Simulation summary

crystal  symmetry  system  functional  remark  result
In₇PAs₄Sb₂  R3m  -  DFT-LDA  -  calculated gap between filled and empty levels 0.000 eV
RbAuTe  P63/mmc  I substituting for Te, 1 in 8  HSE06 hybrid DFT  -  calculated gap between filled and empty levels 0.000 eV
NbAs2  C2/m  Zr substituting for Nb, 1 in 16  DFT (PBEsol)  -  calculated gap between filled and empty levels 0.000 eV
Ba2OsHO6  Cm  Rb substituting for Ba, 1 in 10  HSE06 hybrid DFT  not the ground state  calculated gap between filled and empty levels 1.158 eV; net spin moment of the cell 4 μB; largest spin moment on one atom 0.452 μB
Ba₃Mg₂Cu₂Sb₄  P3̄m1  neutral missing Ba atom (v_Ba) (9-fold site), 44-atom cell  B3LYP  -  calculated gap between filled and empty levels 0.000 eV
Cs2AsTe3  P21/c  neutral As vacancy, 24-atom cell  GW (G0W0 from r²SCAN)  -  calculated gap between filled and empty levels 1.095 eV
CdZn7S6Te2  P3m1  I substituting for Te (site 1 of 2), 16.7% I  OFR2  -  calculated gap between filled and empty levels 0.000 eV
ordered In₀.₅Ga₀.₅S₀.₅Te₀.₅  P6̄m2  neutral Te antisite on the S site (Te_S), 32-atom cell  HISS+SOC  -  calculated gap between filled and empty levels 0.145 eV
Li₇AuN₂  Cmmm  neutral missing Li atom (v_Li) (12-fold site), 40-atom cell  HSE12s  -  calculated gap between filled and empty levels 0.077 eV; net spin moment of the cell 1.001 μB; largest spin moment on one atom 0.430 μB
Cd7S2Te5  R3m  neutral Cd vacancy (site 3 of 7), 42-atom cell  DFT (PBEsol)  -  calculated gap between filled and empty levels 0.000 eV
Ta2Nb4VN7  P-6m2  Hf substituting for Ta, 16.7% Hf  r²SCANh  -  calculated gap between filled and empty levels 0.000 eV
La₂ZnVO₆  R3̄  -  M05-2X  -  calculated gap between filled and empty levels 7.470 eV; largest spin moment on one atom 0.932 μB